the reaction AlH(N(CH3)3)* → AlH* + N(CH3)3* on Al/Ru-terminated RuAl(110) | rev-vdW-DF2 (remark: this method missed its lab check) | E_TS − E_IS, with the adsorbed reactant as initial state 1.07 eV
cubic C in Fd-3m, tin replacing carbon at the Shockley partial of 90° character, Burgers vector 1/6⟨112⟩, line along ⟨110⟩, glide plane (111), core structure: glide set, with the double-period reconstruction, one defect per 10.1 Å of line | DFT-r2SCAN | nearest-neighbor distance of Sn at the dislocation core, charge state 0 1.95 Å | Löwdin charge on Sn at the dislocation core in charge state 0 1.27 e | lowest-energy site to core center distance (q = 0) 0.2 Å | Voronoi excess volume, before segregation, of its most favourable core site at charge 0 3.4 %